* CuSb2F8 (space group C2/m): r²SCAN+rVV10 pressure coefficient of the band gap dE_g/dP -54.3 meV/GPa, calculated dE_g/d ln V 1.47 eV, calculated change in the smallest direct energy gap per unit volumetric strain 1.57 eV, log-log slope of magnetic moment versus volume 0.02, hydrostatic bulk modulus 27.1 GPa
* Ga2Al4O9 (space group P-3c1): DFT (r2SCAN) pressure coefficient of the band gap dE_g/dP 47.7 meV/GPa, calculated dE_g/d ln V -11.9 eV, calculated change in the smallest direct energy gap per unit volumetric strain -12.0 eV, hydrostatic bulk modulus 249 GPa
* Sr2Ca2Sb2O (space group I4/mmm): r²SCAN+rVV10 pressure coefficient of the band gap dE_g/dP -36.8 meV/GPa, calculated dE_g/d ln V 1.87 eV, calculated change in the smallest direct energy gap per unit volumetric strain 1.98 eV, hydrostatic bulk modulus 50.9 GPa
* CaAg2GeSe4 (space group I222): r²SCAN+rVV10 pressure coefficient of the band gap dE_g/dP -91.9 meV/GPa, calculated dE_g/d ln V 3.45 eV, calculated change in the smallest direct energy gap per unit volumetric strain 3.31 eV, hydrostatic bulk modulus 37.5 GPa
* barberiite (NH4BF4): r²SCAN+rVV10 pressure coefficient of the band gap dE_g/dP 166 meV/GPa, calculated dE_g/d ln V -4.17 eV, calculated change in the smallest direct energy gap per unit volumetric strain -4.17 eV, hydrostatic bulk modulus 25.1 GPa [expt.: bulk modulus 15.7 GPa]
* Sr3LaTi2O8 (space group P1): r²SCAN+U pressure coefficient of the band gap dE_g/dP -49.2 meV/GPa, calculated dE_g/d ln V 6.36 eV, hydrostatic bulk modulus 129 GPa
* YCr(PO4)2 (space group P-3m1): r²SCAN+U pressure coefficient of the band gap dE_g/dP 24.8 meV/GPa, calculated dE_g/d ln V -3.44 eV, calculated change in the smallest direct energy gap per unit volumetric strain -3.50 eV, log-log slope of magnetic moment versus volume 0.14, hydrostatic bulk modulus 139 GPa
* K4AuBr3 (space group Cmmm): r²SCAN+rVV10 pressure coefficient of the band gap dE_g/dP 4.5 meV/GPa, calculated dE_g/d ln V -0.08 eV, calculated change in the smallest direct energy gap per unit volumetric strain -0.08 eV, hydrostatic bulk modulus 16.9 GPa
* elpasolite Cs2NaYBr6 (space group Fm-3m): r²SCAN+rVV10 pressure coefficient of the band gap dE_g/dP -17.4 meV/GPa, calculated dE_g/d ln V 0.36 eV, calculated change in the smallest direct energy gap per unit volumetric strain 0.36 eV, hydrostatic bulk modulus 20.8 GPa
* C9H10NO12Tb (space group P-1): r²SCAN+rVV10 (remark: 4f levels left out) pressure coefficient of the band gap dE_g/dP -15.4 meV/GPa, calculated dE_g/d ln V 0.38 eV, calculated change in the smallest direct energy gap per unit volumetric strain 0.33 eV, hydrostatic bulk modulus 24.7 GPa
* BiMnInO6 (space group P-31c): r²SCAN+U pressure coefficient of the band gap dE_g/dP 28.8 meV/GPa, calculated dE_g/d ln V -4.56 eV, calculated change in the smallest direct energy gap per unit volumetric strain -4.90 eV, log-log slope of magnetic moment versus volume 0.38, hydrostatic bulk modulus 158 GPa
* Cs2GaSb2 (space group Pnma): r²SCAN+rVV10 pressure coefficient of the band gap dE_g/dP -76.4 meV/GPa, calculated dE_g/d ln V 1.25 eV, calculated change in the smallest direct energy gap per unit volumetric strain 1.28 eV, hydrostatic bulk modulus 16.3 GPa
* Zn4MnTe5 (space group I-4): r²SCAN+rVV10 pressure coefficient of the band gap dE_g/dP -37.3 meV/GPa, calculated dE_g/d ln V 1.87 eV, log-log slope of magnetic moment versus volume 0.08, hydrostatic bulk modulus 50.1 GPa
* BaIn2O4 (space group Fd-3m): DFT (r2SCAN) pressure coefficient of the band gap dE_g/dP 39.5 meV/GPa, calculated dE_g/d ln V -4.80 eV, calculated change in the smallest direct energy gap per unit volumetric strain -5.28 eV, hydrostatic bulk modulus 121 GPa
* Ca3(BO3)As (space group P63/mmc): DFT (r2SCAN) pressure coefficient of the band gap dE_g/dP 74.2 meV/GPa, calculated dE_g/d ln V -5.05 eV, calculated change in the smallest direct energy gap per unit volumetric strain -5.05 eV, hydrostatic bulk modulus 68.0 GPa
* ameghinite (NaB3O3(OH)4): DFT (r2SCAN) pressure coefficient of the band gap dE_g/dP 114 meV/GPa, calculated dE_g/d ln V -3.75 eV, calculated change in the smallest direct energy gap per unit volumetric strain -3.74 eV, hydrostatic bulk modulus 32.8 GPa
* orthorhombic Ag2SO4: DFT (r2SCAN) pressure coefficient of the band gap dE_g/dP 7.0 meV/GPa, calculated dE_g/d ln V -0.45 eV, calculated change in the smallest direct energy gap per unit volumetric strain -0.64 eV, hydrostatic bulk modulus 64.4 GPa
* La2NiRuO6 (space group P21/c): r²SCAN+U pressure coefficient of the band gap dE_g/dP -8.1 meV/GPa, calculated dE_g/d ln V 1.33 eV, calculated change in the smallest direct energy gap per unit volumetric strain 0.04 eV, log-log slope of magnetic moment versus volume 0.28, hydrostatic bulk modulus 164 GPa
* LaCu3Se3 (space group R-3): DFT (r2SCAN) pressure coefficient of the band gap dE_g/dP -11.1 meV/GPa, calculated dE_g/d ln V 0.71 eV, calculated change in the smallest direct energy gap per unit volumetric strain -2.15 eV, hydrostatic bulk modulus 64.2 GPa
* Ti2Rh2BiSb (space group Pm): DFT (r2SCAN) pressure coefficient of the band gap dE_g/dP 5.0 meV/GPa, calculated dE_g/d ln V -0.73 eV, calculated change in the smallest direct energy gap per unit volumetric strain -0.77 eV, hydrostatic bulk modulus 145 GPa
* SrFeIrO6 (space group P312): r²SCAN+U pressure coefficient of the band gap dE_g/dP -5.1 meV/GPa, calculated dE_g/d ln V 0.48 eV, calculated change in the smallest direct energy gap per unit volumetric strain 0.49 eV, log-log slope of magnetic moment versus volume 0.17, hydrostatic bulk modulus 93.9 GPa
* Ba3NiRu2O9 (space group P-3m1): r²SCAN+U pressure coefficient of the band gap dE_g/dP -3.3 meV/GPa, calculated dE_g/d ln V 0.49 eV, calculated change in the smallest direct energy gap per unit volumetric strain 0.49 eV, log-log slope of magnetic moment versus volume 0.25, hydrostatic bulk modulus 152 GPa
* LaY3Al4O12 (space group R32): DFT (r2SCAN) pressure coefficient of the band gap dE_g/dP 4.6 meV/GPa, calculated dE_g/d ln V -0.96 eV, hydrostatic bulk modulus 208 GPa
* BaBiTaO6 (space group P-31c): DFT (r2SCAN) pressure coefficient of the band gap dE_g/dP 31.0 meV/GPa, calculated dE_g/d ln V -2.26 eV, calculated change in the smallest direct energy gap per unit volumetric strain -1.62 eV, hydrostatic bulk modulus 72.7 GPa